Computed values

At the DFT (PBEsol) level, tetragonal CsScBr2Cl (No. 123) (remark: doubtful: the cell and its end members may not have kept one structure) shows an energy relative to the composition-weighted average of CsScBr3 and CsScCl3 in their Pm-3m forms of 4.391 meV per atom.